Computed values

transition-state theory on optB88-vdW//r²SCAN+rVV10 (no better than guessing on published processes) run on clean Ru(0001) surface versus an a-SiO₂ surface with 4.1 OH groups per nm², initial uptake of tetrakis(dimethylamido)titanium after the inhibitor acetic acid (100 Pa; a full layer wherever it stays), precursor gas at 10 Pa (remark: r2SCAN+rVV10 missed its lab check on sticking probabilities; first steps on ideal surfaces, not a film's selectivity; one patch of a glass that a learned potential made; the limits are for a further step that takes 1 s or no time; the slab has a lower form; this approach missed its lab check on selectivity; uptake on Ru(0001) is rough; uptake on SiO2 is rough) finished: lower limit of log10 of the uptake rate on Ru(0001) over that on SiO2 (150 °C) = -43.7, upper limit of log10 of the uptake rate on Ru(0001) over that on SiO2 (150 °C) = -42.7